Simulation summary

rev-vdW-DF2 predicts that SiH2I adsorbate on the silicon-terminated (111) face of TiSi2 in the C54 structure has a minimum adsorbate–surface Si–Ti distance of 2.59 Å, a nearest-neighbor distance from adsorbate Si to surface Si of 2.74 Å, a minimum adsorbate–surface I–Si distance of 2.90 Å, an intramolecular Si–H bond length of the adsorbed species of 1.50 Å and an intramolecular Si–I bond length of the adsorbed species of 2.69 Å.
rev-vdW-DF2 predicts that SiBrCl2/TiSi(210) (Si termination, lattice parameters b < c < a) has a minimum adsorbate–surface Si–Ti distance of 2.49 Å, a minimum adsorbate–surface Cl–Ti distance of 2.52 Å, a minimum adsorbate–surface Br–Ti distance of 2.71 Å, a longest chlorine-silicon bond length in the adsorbate of 2.28 Å and an intramolecular Si–Br bond length of the adsorbed species of 2.48 Å.